Within RPBE//r²SCAN+rVV10, the etch step (*N)3Si(NH2) + HCl(g) → (*N)3SiCl + NH3(g) (HCl replacing NH2) on amorphous Si3N4 slab bearing 4.3 NH2 and 4.3 NH per square nanometer of surface (reaction site: Si, initial bonds to N: 1.73, 1.73, 1.79 and 1.79 Å, bond broken: 1.73 Å, cell area: 1.16 nm²) (remark: r2SCAN+rVV10 missed its lab check on barriers; a higher saddle may lie on the way; its edge-sharing tetrahedra may be unusually reactive; one patch of a glass that a learned potential made; one site of one small amorphous model; the saddle covers only a later part of the step; the saddle covers only part of the step; the surface is metastable, as it has a lower form) is found to have a ΔE‡_rev (adsorbed products → TS) of 1.06 eV.

Bi_Te in cubic Mg3CdTe4 in P-43m, #215 (ordered alloy) was studied in HSE06 (remark: not checked against measurements), where its luminescence band width at 300 K for capture of an electron by the defect with charge 0 equals 0.38 eV.

bond scission in adsorbed CH3CH(CH3)NCHCHNC(CH3)CH3 yielding CH3CH(CH3)NCHCHNC(CH2)CH3* + H* on the Ni/Si termination of NiSi(010) (Miller indices for b < a < c) was studied in harmonic transition-state theory on rev-vdW-DF2 (remark: this method missed its lab check on barriers), where its 200 °C forward rate constant, log10(k/s⁻¹) equals 4.8, its 300 °C forward rate constant, log10(k/s⁻¹) equals 6.3, its 400 °C forward rate constant, log10(k/s⁻¹) equals 7.3 and its log10 of the reverse reaction rate per site in s⁻¹ at unit coverages and 300 °C equals 3.2.

a Si dangling bond (backed by three Si) with added S near the interface of SiO2 on Si0.75Ge0.25(001) strained to Si (0.8 Å into the Si0.75Ge0.25 from interface 2) was studied in r2SCAN (remark: one site in one model; shallow levels aren't counted; a lower structure may be missing; the passivant also bonds to other atoms; the defect moves or rebonds away from this site; its depth differs with its charge), where its stable charge state at the VBM of Si0.75Ge0.25 equals 1 e and its stable charge state for the Fermi level at the Si0.75Ge0.25 conduction band minimum equals -1 e.

a solute Ni atom at the [1-10] symmetric tilt CSL boundary Σ27(115) in fcc Cu (solute on the Cu site 3.1 Å away from the interface plane, boundary area of 1.00 nm² per solute atom) was studied in r2SCAN (remark: this method missed its lab check), where its segregation energy from substitutional solution in bulk copper (negative when the solute is bound) equals 0.02 eV.

Within LAK on r²SCAN geometries, an O atom (bonded to 3 In and 1 Ga; 2.77 Å from the defect) at an O vacancy with one H 3.6 Å away (charge -1; as H on metal; the missing O was bonded to 2 In and 1 Zn; the metals nearest to the vacant site are In at 1.6 Å, In at 2.1 Å, In at 2.2 Å, Zn at 2.6 Å and Zn at 3.1 Å) in a-InGaZnO (In:Ga:Zn = 3:1:1) (remark: such values missed their lab check; a learned potential made the glass; it may ionize in a larger cell; metals trap two of the electrons, and in HSE06 such forms are almost never as stable as charge +1) is found to have a ¹⁷O quadrupolar coupling constant C_Q of -1.89 MHz.

The reaction O-H* + NbF5 → O-NbF4* + HF (first ligand exchange) on hydroxylated m-HfO2(-111) (2.3 terminal OH nm⁻², 2.3 bridging OH nm⁻²) (simulation box cross-sectional area: 1.31 nm2) was studied in rev-vdW-DF2//r²SCAN+rVV10 (remark: r2SCAN+rVV10 missed its lab check on barriers; other bonds change too), where its energy barrier relative to the adsorbed reactants equals 0.97 eV and its overall kinetic barrier (largest E_later − E_earlier over all pairs of states, counting desorption) equals 1.14 eV.

a single Ti adatom on diamond(111), with one H on each top C atom was studied in r²SCAN+rVV10 (remark: this method missed its lab check on barriers; a barrier under about 0.01 eV isn't resolved), where its adatom migration barrier for hopping in the most favorable direction equals 0.003 eV.

The C_O-C_O associate in monoclinic ZrO2 (charge -1, spin 1/2, on the O site with 4 Zr at a mean 2.21 Å and the O site with 3 Zr at a mean 2.09 Å, about C1 symmetry, nucleus: O with 3 Zr at 2.06 to 2.13 Å, 4.9 Å from the atom with the most spin) was studied in HSE06 (remark: this charge is never the stable one), where its spin-up minus spin-down p occupation in the atom's PAW sphere equals 0.003 electrons.

Ir_Ti in rutile TiO2 (net magnetization 3 μB (q = +2), 2 μB (q = +1)) was studied in HISS (remark: depends on the cell's size; such values missed their lab check), where its luminescence band width at 0 K for capture of an electron by the defect with charge +2 equals 0.58 eV.

Within RPBE on r²SCAN+rVV10 geometries, a shorted capacitor of polar (Pca21) HfO2 (001) between Mo(110) electrodes (8 cation planes thick, bcc Mo strained to fit the film, abrupt single-domain model, polarization counted from cubic fluorite, with 1/2 O added and 1/2 H added for each outermost cation at its top interface, polarized toward the top interface) (remark: the same calculation in HSE06 missed its lab check) is found to have an electron SBH at the interface on the tail side of the polarization vector of 1.71 eV, a conduction-band offset from the electrode Fermi level (P toward the interface) of 1.61 eV, a Schottky barrier for holes Φ_Bp (P away from the contact) of 2.84 eV and an E_F − E_V at the interface that the polarisation points towards of 2.94 eV.

Within HISS, a regular Si atom (as a self-trapping site) near the interface of SiO2 on Si(110) (4.4 Å into the amorphous SiO2 from interface 1, at a site bonded to 4 O, Fermi level at the VBM of Si) (remark: one site in one model; not checked against measurements) is found to have a formation energy for charge 0 with the neutral as-built site as zero of 0.00 eV.

A Ga atom (bonded to 4 O; 2.69 Å from the defect) at interstitial H (charge -1; as H on metal; nearest metals Zn at 1.6 Å, Zn at 1.6 Å, Ga at 2.7 Å, Ga at 3.0 Å and Ga at 3.4 Å) in amorphous Ga-Zn oxide (Ga:Zn = 1:1) was studied in r2SCAN (remark: not checked against measurements; a learned potential made the glass; usually not the lowest form at this charge; includes a lasting rearrangement of the glass; without the cell's charged background, about 0.2 eV higher per unit of positive charge; with the core hole its sign may differ), where its initial-state chemical shift of the Ga 1s binding energy from its mean in the defect-free film equals -0.02 eV and its defect-induced initial-state shift in the Ga 1s binding energy of the same atom equals -0.07 eV.

In substituted at the W position in non-crystalline Ni55W45 (avg. over sites) was studied in RPBE on r²SCAN geometries (remark: not checked against measurements; a learned potential made the glass; only 1 site gave a value), where its formation energy of the substitutional atom, bulk In and W references equals 1.00 eV.

Within r²SCAN+rVV10, the 4-cation-layer rutile (P42/mnm) SnO2(110) slab in vacuum (2 by 1 cell, top and bottom faces each with 2 × (peroxidic O added) per 43 Å² cell) (remark: the same calculation in HSE06 missed its lab check; the k-mesh can miss a band edge) is found to have an IP (bulk VBM, average of both sides) of 8.54 eV.

Within HISS, the C_O-H_i associate in monoclinic Ga2O3 (O site with Ga coordination number 3 and average bond distance 1.91 Å, supercell moment 0 μB for charge +1, 1 μB for charge 0, metastable atomic arrangement for charge +1) (remark: a lower electronic state was found; one charge is never the lowest (negative U); the host also self-traps holes; such values missed their lab check) is found to have a vertical emission energy for radiative capture of a hole by the defect in charge state 0 of 0.52 eV.